Computed values

At the revPBE level, Fe2PtPdNi8 [Pm] shows a magnetic moment of 0.97 μB/atom. At the vdW-DF-cx level, the (001) nickel oxide surface [Fm-3m] (8.4 Å slab) (remark: not the ground state) shows a magnetic moment of 0.80 μB/atom. According to DFT (PBEsol), the (0001) FeCo2 surface [P-3m1] (6.2 Å slab) has a magnetic moment of 2.04 μB/atom. At the DFT (PBE) level, Cr2TaNbO8 [C222] shows a magnetic moment of 0.50 μB/atom. According to DFT-LDA, an atomically thin sheet of NiGaS2BrCl has a magnetic moment of 0.00 μB/atom. At the DFT-LDA level, the (10-10) surface of NiFe [R-3m] (3.6 Å film) shows a magnetic moment of 1.79 μB/atom. According to DFT (PBE), the (110) surface of Fe2PtPd [Pmmm] (6.5 Å film) has a magnetic moment of 1.70 μB/atom. According to DFT (PBE), PdCo3 [P-6m2] has a magnetic moment of 1.34 μB/atom. At the revPBE level, the (111) surface of WCo3 [Pm-3m] (8.3 Å film) shows a magnetic moment of 0.34 μB/atom. At the DFT (PBE) level, CrTaSe4 [Pmn21] shows a magnetic moment of 0.47 μB/atom. At the DFT (PBE) level, the (110) MnPtAs surface [F-43m] (4.2 Å slab) shows a magnetic moment of 1.38 μB/atom. According to RPBE, the (110) CoPd2Ni surface [Pmm2] (4.3 Å slab) has a magnetic moment of 0.81 μB/atom. At the DFT (PBEsol) level, the (11-20) surface of CoPdNi [P3m1] (3.9 Å film) shows a magnetic moment of 1.03 μB/atom. At the r2SCAN meta-GGA level, the (110) surface of FeCo2Ni3 [P4mm] (3.5 Å film) shows a magnetic moment of 1.58 μB/atom. According to r2SCAN meta-GGA, the (010) Ti3CrCN3 surface [Cm] (7.5 Å slab) has a magnetic moment of 0.29 μB/atom. At the AM05 level, the (001) manganese arsenide surface [Pnma] (8.9 Å slab) shows a magnetic moment of 1.07 μB/atom.